First-principles data

nickel monosilicide (Pnma), vacancy-assisted Co migration, Si sublattice, paired with V_Si, lattice parameters b < a < c, rich limits at the elemental references or the onset of spontaneous vacancy formation, other compounds not considered; RPBE on r2SCAN geometries (remark: the same calculation in r2SCAN missed its lab check; an upper bound; diffusion in real samples may be far faster); activation energy of diffusion with equilibrium vacancies, Ni-rich 1.52 eV; activation energy of diffusion with equilibrium vacancies, Si-rich 2.45 eV